{"compound": "elementary step cyclo[CH2CH2CH2CH2CH2]_ads → cyclo[CH2CH2CH2CH2CH]_ads + H_ads at the Si-terminated NiSi2(111) surface", "method": "harmonic transition-state theory on rev-vdW-DF2", "remark": "this method missed its lab check on barriers", "log10 of the forward rate constant in s⁻¹ (200 °C)": -1.9, "log10 of the forward rate constant in s⁻¹ (300 °C)": 0.5, "log10 of the forward rate constant in s⁻¹ (400 °C)": 2.2, "log10 of the backward rate constant in s⁻¹ (300 °C, per site at unit coverages)": -2.6, "log10 of the reaction probability per collision from the gas (300 °C)": -12.1}
{"compound": "surface step Rh(CH2CHCH2)2* + O* → Rh(CH2CHCH2)(CH2CHCH)* + OH* on the (111) face of rhodium", "method": "harmonic transition-state theory on r²SCAN+rVV10//rev-vdW-DF2", "remark": "the same calculation in rev-vdW-DF2 missed its lab check on barriers; the slab's lower magnetic state isn't used", "log10 of the forward rate constant in s⁻¹ (200 °C, per site at unit coverages)": -2.3, "log10 of the forward rate constant in s⁻¹ (300 °C, per site at unit coverages)": 0.4, "log10 of the forward rate constant in s⁻¹ (400 °C, per site at unit coverages)": 2.3, "log10 of the backward rate constant in s⁻¹ (300 °C, per site at unit coverages)": -2.6}
{"compound": "surface dissociation step AlBr2Cl* + * → AlBr2* + Cl* on Al/Sc-terminated Al3Sc(111)", "method": "harmonic transition-state theory on optB88-vdW//rev-vdW-DF2", "remark": "the same calculation in rev-vdW-DF2 missed its lab check on barriers", "log10 of the forward rate constant in s⁻¹ (200 °C)": 10.3, "log10 of the forward rate constant in s⁻¹ (300 °C)": 10.7, "log10 of the forward rate constant in s⁻¹ (400 °C)": 10.9, "log10 of the backward rate constant in s⁻¹ (300 °C, per site at unit coverages)": 9.7, "log10 of the reaction probability per collision from the gas (300 °C)": 0.0}
{"compound": "decomposition of surface-bound HCO to surface-bound CH and oxygen adatom on Ru(0001)", "method": "harmonic transition-state theory on optB88-vdW//rev-vdW-DF2", "remark": "the same calculation in rev-vdW-DF2 missed its lab check on barriers", "log10 of the forward rate constant in s⁻¹ (200 °C)": 4.5, "log10 of the forward rate constant in s⁻¹ (300 °C)": 6.0, "log10 of the forward rate constant in s⁻¹ (400 °C)": 7.1, "log10 of the backward rate constant in s⁻¹ (300 °C, per site at unit coverages)": -5.5}
{"compound": "decomposition of surface-bound AlI2 to surface-bound AlI and iodine adatom on Mo(321)", "method": "harmonic transition-state theory on rev-vdW-DF2", "remark": "this method missed its lab check on barriers; a bond is so stretched that an adsorbate may be little more than its pieces; no saddle, as the path falls straight to the products", "log10 of the forward rate constant in s⁻¹ (200 °C)": 12.6, "log10 of the forward rate constant in s⁻¹ (300 °C)": 12.5, "log10 of the forward rate constant in s⁻¹ (400 °C)": 12.4}
{"compound": "reaction chain-C6* → CCCCC* + C* on Si-terminated C54-TiSi2(111)", "system": "chain-C6: a chain of bare carbon atoms", "method": "harmonic transition-state theory on rev-vdW-DF2", "remark": "this method missed its lab check on barriers; the surface itself rearranges", "log10 of the forward rate constant in s⁻¹ (200 °C)": 0.0, "log10 of the forward rate constant in s⁻¹ (300 °C)": 2.4, "log10 of the forward rate constant in s⁻¹ (400 °C)": 4.1, "log10 of the backward rate constant in s⁻¹ (300 °C, per site at unit coverages)": -0.1}
{"compound": "reaction Ir(hfac)(CO)2* → Ir(CF3C(O)CC(CF3)O)(CO)2* + H* on Ir(111)", "system": "hfac: hexafluoroacetylacetonate", "method": "harmonic transition-state theory on rev-vdW-DF2", "remark": "this method missed its lab check on barriers", "log10 of the forward rate constant in s⁻¹ (200 °C)": 3.5, "log10 of the forward rate constant in s⁻¹ (300 °C)": 5.3, "log10 of the forward rate constant in s⁻¹ (400 °C)": 6.6, "log10 of the backward rate constant in s⁻¹ (300 °C, per site at unit coverages)": 3.2, "log10 of the reaction probability per collision from the gas (300 °C)": 0.0}
{"compound": "splitting of Ti(CH3)Cl2* into TiCl2* and CH3* on Al-terminated γ-TiAl(110)", "method": "harmonic transition-state theory on rev-vdW-DF2", "remark": "this method missed its lab check on barriers; the saddle has no imaginary mode on a rigid slab; the saddle is mainly another motion than the bond's breaking", "log10 of the forward rate constant in s⁻¹ (200 °C)": 6.0, "log10 of the forward rate constant in s⁻¹ (300 °C)": 7.2, "log10 of the forward rate constant in s⁻¹ (400 °C)": 8.1, "log10 of the backward rate constant in s⁻¹ (300 °C, per site at unit coverages)": 8.3}
{"compound": "surface dissociation step CH3NH2* + * → CH3NH* + H* on Co/Si-terminated CoSi(100)", "method": "harmonic transition-state theory on optB88-vdW//rev-vdW-DF2", "remark": "the same calculation in rev-vdW-DF2 missed its lab check on barriers", "log10 of the forward rate constant in s⁻¹ (200 °C)": 1.6, "log10 of the forward rate constant in s⁻¹ (300 °C)": 3.6, "log10 of the forward rate constant in s⁻¹ (400 °C)": 4.9, "log10 of the backward rate constant in s⁻¹ (300 °C, per site at unit coverages)": 3.4, "log10 of the reaction probability per collision from the gas (300 °C)": -1.3}
{"compound": "MoO(OH)Cl2(a) + H(a) → MoOCl2(a) + H2O(a) step on a β-Mo2N(001) slab with both Mo and N in the terminating layer", "method": "harmonic transition-state theory on r²SCAN+rVV10//rev-vdW-DF2", "remark": "the same calculation in rev-vdW-DF2 missed its lab check on barriers", "log10 of the forward rate constant in s⁻¹ (200 °C, per site at unit coverages)": -7.7, "log10 of the forward rate constant in s⁻¹ (300 °C, per site at unit coverages)": -3.9, "log10 of the forward rate constant in s⁻¹ (400 °C, per site at unit coverages)": -1.2, "log10 of the backward rate constant in s⁻¹ (300 °C, per site at unit coverages)": 9.7}
{"compound": "reaction Al(C2H5)(Cp)* → Al(Cp)* + C2H5* on Al-terminated θ-CuAl2(001)", "method": "harmonic transition-state theory on rev-vdW-DF2", "remark": "this method missed its lab check on barriers; a bond is so stretched that an adsorbate may be little more than its pieces; the path may not begin at the reactant's pose", "log10 of the forward rate constant in s⁻¹ (200 °C)": 8.1, "log10 of the forward rate constant in s⁻¹ (300 °C)": 8.8, "log10 of the forward rate constant in s⁻¹ (400 °C)": 9.3}
{"compound": "the reaction CHCHCHCHCHO* + O* → CHCHCCHCHO* + OH* on Cu(111)", "method": "harmonic transition-state theory on optB88-vdW//rev-vdW-DF2", "remark": "the same calculation in rev-vdW-DF2 missed its lab check on barriers", "log10 of the forward rate constant in s⁻¹ (200 °C, per site at unit coverages)": 5.5, "log10 of the forward rate constant in s⁻¹ (300 °C, per site at unit coverages)": 6.9, "log10 of the forward rate constant in s⁻¹ (400 °C, per site at unit coverages)": 7.8, "log10 of the backward rate constant in s⁻¹ (300 °C, per site at unit coverages)": 5.6}